crystal	symmetry	method	ΔE_mix vs. F4̄3m HgTe and F4̄3m MgTe [meV/atom]
MgHgTe2	P-4m2	HISS	8.079
Mg₃HgTe₄	P4̄3m, cubic	PET-OMAD-S (machine-learned potential)	10.47